Task: estimate the PBEsol on HSE06 geometries result for C on Si's site next to a vacancy of Si in diamond cubic Si (Fd-3m) (charge -1, spin 1/2, about Cs symmetry, nucleus: Si with 4 Si at 2.34 to 2.38 Å, 5.91 Å from the atom with the most spin, mean of 2 alike).
Answer: atomic spin population (Voronoi partitioning) 0.025 electrons

Task: estimate the DD-PBE0 on HSE06 geometries result for the H_i–Cl_C center in 4H-SiC (4H polytype, charge +1, spin 1/2, on the quasi-cubic site of C, about C1 symmetry, nucleus: Cl with 4 Si at 2.21 to 2.51 Å, part of the defect, 2.51 Å from the atom with the most spin).
Answer: atomic spin population (Voronoi partitioning) 0.023 electrons